Simulation summary

1. theta-alumina, Pt_i migration, path: the lowest for long-range travel along one line, charge +2: HSE (remark: a rival form or path lies close; not checked against measurements) migration volume ΔV_m = ∂E_m/∂P -2.6 Å³, dE_m/dε for in-plane biaxial strain, (001) plane (ε > 0 in tension) 114 meV/%, strain derivative of the migration barrier for uniaxial stress along [100] (tensile strain positive) -125 meV/%
2. cubic scandium oxide, vacancy-assisted diffusion of substitutional lanthanum on scandium sites, path: the lowest for long-range travel, charge -3: HSE (remark: a rival form or path lies close; not checked against measurements) migration volume ΔV_m = ∂E_m/∂P -3.7 Å³, dE_m/dε for in-plane biaxial strain, (001) plane (ε > 0 in tension, min. over orientations) 8 meV/%, strain derivative of the migration barrier for biaxial strain in the (001) plane (tensile positive), maximum over orientations 105 meV/%, (∂E_m/∂ε)_min over orientations, uniaxial stress along [110], tension positive -52 meV/%, maximum strain derivative of the migration barrier over orientations, uniaxial stress along [110] (tensile strain positive) 71 meV/%
3. HfSiO4 [I41/amd], Co migration by the interstitial mechanism, path: the lowest for long-range travel along one line, charge 0: DD-r²SCAN (remark: a rival form or path lies close; not checked against measurements) migration volume ΔV_m = ∂E_m/∂P 0.7 Å³
4. Nb [Im-3m], In migration by the vacancy mechanism, path: the lowest for long-range travel, on Nb's site, paired with a vacancy of Nb: GGA-PBEsol (remark: a rival form or path lies close; this method missed its lab check) migration volume ΔV_m = ∂E_m/∂P 0.1 Å³
5. AlAs (aluminum arsenide), vacancy-assisted diffusion of substitutional indium on aluminum sites, path: the lowest for long-range travel, charge -3: GGA-PBEsol (remark: a rival form or path lies close; not checked against measurements) migration volume ΔV_m = ∂E_m/∂P -1.1 Å³, dE_m/dε for in-plane biaxial strain, (001) plane (ε > 0 in tension, min. over orientations) -44 meV/%, strain derivative of the migration barrier for biaxial strain in the (001) plane (tensile positive), maximum over orientations 75 meV/%, (∂E_m/∂ε)_min over orientations, uniaxial stress along [110], tension positive -23 meV/%, maximum strain derivative of the migration barrier over orientations, uniaxial stress along [110] (tensile strain positive) 53 meV/%
6. rocksalt tantalum carbide [Fm-3m, cubic], vacancy-assisted diffusion of substitutional indium on tantalum sites, path: the lowest for long-range travel: r²SCAN (remark: a rival form or path lies close; not checked against measurements) migration volume ΔV_m = ∂E_m/∂P 7.8 Å³, dE_m/dε for in-plane biaxial strain, (001) plane (ε > 0 in tension, min. over orientations) -400 meV/%, strain derivative of the migration barrier for biaxial strain in the (001) plane (tensile positive), maximum over orientations -201 meV/%, (∂E_m/∂ε)_min over orientations, uniaxial stress along [100], tension positive -170 meV/%, maximum strain derivative of the migration barrier over orientations, uniaxial stress along [100] (tensile strain positive) -1 meV/%
7. ZrSiO4 (zirconium silicate) [I41/amd, tetragonal], B_i migration, path: the lowest for long-range travel, charge -1: DD-r²SCAN (remark: a rival form or path lies close; not checked against measurements) migration volume ΔV_m = ∂E_m/∂P -3.9 Å³, dE_m/dε for in-plane biaxial strain, (001) plane (ε > 0 in tension) 77 meV/%, (∂E_m/∂ε)_min over orientations, uniaxial stress along [100], tension positive 14 meV/%, maximum strain derivative of the migration barrier over orientations, uniaxial stress along [100] (tensile strain positive) 58 meV/%
8. α-quartz germanium dioxide [P3121, trigonal], vacancy-assisted diffusion of substitutional carbon on oxygen sites, path: the lowest for long-range travel, charge 0: GGA-PBEsol (remark: a rival form or path lies close; not checked against measurements) migration volume ΔV_m = ∂E_m/∂P 9.7 Å³
9. cubic Y2O3 [Ia-3], Pt migration by the interstitial mechanism, path: the lowest for long-range travel, charge +2: GGA-PBEsol (remark: a rival form or path lies close; not checked against measurements) migration volume ΔV_m = ∂E_m/∂P -3.7 Å³, dE_m/dε for in-plane biaxial strain, (001) plane (ε > 0 in tension, min. over orientations) -124 meV/%, strain derivative of the migration barrier for biaxial strain in the (001) plane (tensile positive), maximum over orientations 164 meV/%, (∂E_m/∂ε)_min over orientations, uniaxial stress along [110], tension positive -131 meV/%, maximum strain derivative of the migration barrier over orientations, uniaxial stress along [110] (tensile strain positive) 121 meV/%
10. fluorite calcium fluoride, In_i migration, path: the lowest for long-range travel, charge +1: GGA-PBEsol (remark: depends on the cell's size; a rival form or path lies close; not checked against measurements) migration volume ΔV_m = ∂E_m/∂P -0.7 Å³, dE_m/dε for in-plane biaxial strain, (001) plane (ε > 0 in tension, min. over orientations) -38 meV/%, strain derivative of the migration barrier for biaxial strain in the (001) plane (tensile positive), maximum over orientations 30 meV/%, (∂E_m/∂ε)_min over orientations, uniaxial stress along [110], tension positive -109 meV/%, maximum strain derivative of the migration barrier over orientations, uniaxial stress along [110] (tensile strain positive) 89 meV/%
11. rhombohedral lanthanum aluminate [R-3c, rhombohedral], Be_i migration, path: the lowest for long-range travel, charge +2: r²SCAN (remark: rough, as the host's stress is far from linear; a rival form or path lies close; not checked against measurements) migration volume ΔV_m = ∂E_m/∂P 2.1 Å³, dE_m/dε for in-plane biaxial strain, (001) plane (ε > 0 in tension) -90 meV/%, (∂E_m/∂ε)_min over orientations, uniaxial stress along [100], tension positive -220 meV/%, maximum strain derivative of the migration barrier over orientations, uniaxial stress along [100] (tensile strain positive) 177 meV/%
12. GaAs (gallium arsenide), Si_i migration, path: the lowest for long-range travel, charge 0: r²SCAN (remark: a rival form or path lies close; this method missed its lab check) migration volume ΔV_m = ∂E_m/∂P -2.5 Å³, dE_m/dε for in-plane biaxial strain, (001) plane (ε > 0 in tension, min. over orientations) -13 meV/%, strain derivative of the migration barrier for biaxial strain in the (001) plane (tensile positive), maximum over orientations 64 meV/%, (∂E_m/∂ε)_min over orientations, uniaxial stress along [110], tension positive -9 meV/%, maximum strain derivative of the migration barrier over orientations, uniaxial stress along [110] (tensile strain positive) 35 meV/%